Calculated properties

BaPd2Al3 [P6/mmm], palladium-site nickel (NiPd), 1 in 12 by HSE => density of states within about 0.4 eV of the Fermi energy 0.536 states/eV per atom
Ta3Ru4Al [P4/mmm], Zn substituting for Al, 1 in 4 by HSE => density of states within about 0.4 eV of the Fermi energy 0.392 states/eV per atom